Computed values

| Crystal | System | Method | Remark | d$_{min}$(Cu–Al), adsorbate Cu to surface Al [Å] | d$_{min}$(O–Al), adsorbate O to surface Al [Å] | Maximum C–C bond distance in the adsorbate [Å] | d(Cu–O) in the adsorbate [Å] | Maximum C-O bond length within the adsorbate [Å] | Maximum C-N bond length within the adsorbate [Å] |
|---|---|---|---|---|---|---|---|---|---|
| Cu(dmap)2 adsorbed on Al-terminated θ-CuAl2(001) precovered with 5.5 CH3 per nm² | 1.83 nm² cell, dmap: 1-dimethylamino-2-propoxide | rev-vdW-DF2 | the surface itself rearranges; the layer rearranges into a higher form than its reference, and a lower one may exist | 2.39 | 1.82 | 1.54 | 2.13 | 1.46 | 1.49 |